{"formula": "rhombohedral U2SO3Cl4", "sg": "R3m", "xc": "HISS+SOC", "computed energy band gap [eV]": 3.4}